NiMnTcO₄ (#74) by r²SCAN+U → V/N 11.4 A^3/atom
Li₂FeSiO₄ (#11) by r²SCAN+U → D_calc 3.53 g/cm3
perovskite SrRhO₃ (#62) by r2SCAN → centroid of the occupied O p-projected density of states -3.38 eV
BaHgSn (P63/mmc) by the RPA on formation and cohesion (on PBEsol's orbitals) (remark: from white Sn) → compound formation energy from RPA total energies -0.68 eV atom⁻¹
Li3LuSb2 (P-3m1) by r2SCAN → V/N 20.6 A^3/atom
SrNiSi2O6 (I4/m) by r²SCAN+U → calculated Eg 2.33 eV
Sb₂S₃ (#40) by r²SCAN+rVV10 → D_calc 4.09 g/cm3, cohesive energy per atom 3.24 eV atom⁻¹; vs experimental value: Sb2S3 (Pnma): cohesive energy 3.12 eV per atom (heats of formation); Sb2S3 (black, Pnma): density 4.64 g/cm³ (298 K)
(SBrF₂)(BF₄) (#8), element: S, hole: whole by r²SCAN, with a whole hole → S K-edge energy at the first inflection point (full core hole) 2476.2 eV, energy of the first absorption maximum at the sulfur K edge in the full-core-hole (FCH) approximation 2476.6 eV, full-core-hole (FCH) S 1s photoabsorption cross section at the lowest-energy peak 1.149 Mb, position of the most intense feature in the sulfur K-edge spectrum calculated with a full 1s hole 2476.6 eV
Co₃PdH (#221) by r2SCAN → calculated Eg 0.00 eV
FeCoRuGe (#216), transition: Curie by r²SCAN linear response, Monte Carlo → TC (linear response) 1213 K
YBiCl₆ (#174) by HSE06 → calculated min. direct gap 4.41 eV
Ba₃Mn₄As₂P₄ (#25) by r2SCAN → maximum local moment m_max 3.75 μ_B, μ_0M_s 0.00 T, energy by which FM order is favored over the best competing order -515 meV per magnetic atom